Calculated properties

## PdZnAl4 (#166), neutral Zn on the Pd site (Zn_Pd), vs. pure elements, 24 atoms/cell
r2SCAN results
remark: doubtful: it includes the strain energy of another functional's geometry
defect formation energy: 2.10 eV

## Mg2CdZn2O5 (#160), neutral vacancy on the Zn sublattice (V_Zn) (site 1 of 2), vs. pure elements, 30 atoms/cell
PBEsol results
defect formation energy: 5.83 eV

## Mg3Al2O6 (#160), neutral vacancy on the Al sublattice (V_Al) (6-fold site), vs. pure elements, 44 atoms/cell
PBEsol results
defect formation energy: 10.81 eV

## Zn2SnGeO6 (#146), neutral Ge on the Zn site (Ge_Zn) (site 2 of 2), vs. pure elements, 40 atoms/cell
PET-OMat-S+D3(BJ) (machine-learned potential) results
defect formation energy: 1.91 eV

## rhombohedral Sb2Se3 (R-3m), neutral Se vacancy (6-fold site), 35-atom cell, Se-rich
PBE+D3(BJ) results
remark: doubtful
defect formation energy: 1.94 eV

## Z-phase NbCrN, neutral H in an interstitial position (H_i), vs. pure elements, 24 atoms/cell
PET-OMat-S (machine-learned potential) results
defect formation energy: 0.26 eV

## ordered ZnS0.4Te0.6 (#8), neutral vacancy on the Zn sublattice (V_Zn) (site 2 of 5), vs. pure elements, 30 atoms/cell
MACE-MPA-0+D3(BJ) (machine-learned potential) results
defect formation energy: 1.55 eV

## NbMoS2Se2 (#156), neutral S on the Nb site (S_Nb), biaxially strained by -0.8% in the (0001) plane, supercell of 24 atoms, pure-element chemical potentials
PBE+D3(BJ) results
defect formation energy: 4.47 eV

## PtS2 (P-3m1), neutral S-on-Pt antisite, 27-atom cell, S-rich
PET-MAD-S 1.6+D3(BJ) (machine-learned potential) results
remark: doubtful: it relaxed to a cell whose proportions differ from the given one's by over 8%
defect formation energy: 1.11 eV

## TaNbVN3 (#38), neutral vacancy on the vanadium sublattice (v_V), vs. pure elements, 30 atoms/cell
PET-OMat-S (machine-learned potential) results
defect formation energy: 3.25 eV

## CsCl-type ZnAu, neutral Zn on the Au site (Zn_Au), 32-atom cell, Au-rich growth conditions
SevenNet-0 (machine-learned potential) results
defect formation energy: 0.84 eV

## RbNaF2 (R-3m), neutral Na interstitial, 28-atom cell, from the pure elements
LAK results
remark: doubtful: it includes the strain energy of another functional's geometry
defect formation energy: 2.43 eV

## rocksalt barium sulphide (#225), neutral O in an interstitial position (O_i), 32-atom cell, S-rich growth conditions
PBEsol+D3(BJ) results
remark: doubtful: it includes the strain energy of another functional's geometry
defect formation energy: -1.25 eV

## Sc2YInO6 (#146), neutral In self-interstitial (In_i), vs. pure elements, 40 atoms/cell
PBEsol results
defect formation energy: 6.16 eV

## ordered Si0.5Ge0.125Sn0.375 (#3), neutral vacancy on the Ge sublattice (V_Ge), vs. pure elements, 32 atoms/cell
r2SCAN results
defect formation energy: 1.91 eV

## Ga2Al2P3As (#25), neutral vacancy on the Al sublattice (V_Al), vs. pure elements, 32 atoms/cell
MACE-MPA-0 (machine-learned potential) results
defect formation energy: 3.31 eV

## Sr2CaTa3O9 (#123), neutral vacancy on the O sublattice (V_O) (site 1 of 4), vs. pure elements, 30 atoms/cell
PBEsol results
defect formation energy: 6.10 eV

## CaBe2Ge2 (#129), neutral Ca self-interstitial (Ca_i), vs. pure elements, 30 atoms/cell
MACE-MPA-0 (machine-learned potential) results
defect formation energy: 4.06 eV

## C15 HfW2 (#227), neutral O in an interstitial position (O_i), 24-atom cell, Hf-rich growth conditions
r2SCAN results
remark: doubtful: it includes the strain energy of another functional's geometry
defect formation energy: -2.17 eV

## GeSb2Se4, neutral Ge on the Sb site (Ge_Sb) (site 2 of 2) in a sheet, vs. pure elements, 28 atoms/cell
LDA results
remark: doubtful: it includes the strain energy of another functional's geometry
defect formation energy: 0.08 eV

## W2MoGe2Si4 (#8), neutral Mo on the Ge site (Mo_Ge) (next to 3 Ge, 3 Mo, 2 Si and 2 W), vs. pure elements, 27 atoms/cell
PBE results
remark: doubtful: it includes the strain energy of another functional's geometry
defect formation energy: 2.44 eV

## ordered Al0.25In0.75N (#215), neutral O in an interstitial position (O_i), vs. pure elements, 32 atoms/cell
r²SCAN+rVV10 results
defect formation energy: 0.46 eV

## alpha-PbO2-type germanium oxide, neutral vacancy on the O sublattice (V_O), 24-atom cell, Ge-rich growth conditions
PET-OMAD-S (machine-learned potential) results
defect formation energy: 1.88 eV

## ordered ZrSe0.5Te1.5 (#156), neutral Se self-interstitial (Se_i), vs. pure elements, 24 atoms/cell
PBE+D3(BJ) results
defect formation energy: 0.65 eV